First-principles data

Cr on GaSb(110); r2SCAN meta-GGA; interfacial energy γ 1.63 J m⁻²
TiZn3 on SiGe(110); r2SCAN meta-GGA; interfacial energy γ 0.53 J m⁻²
HfB2 on InP(001); r2SCAN meta-GGA; interfacial energy γ 1.49 J m⁻²
NiP on Ge(001); r2SCAN meta-GGA; interfacial energy γ 1.12 J m⁻²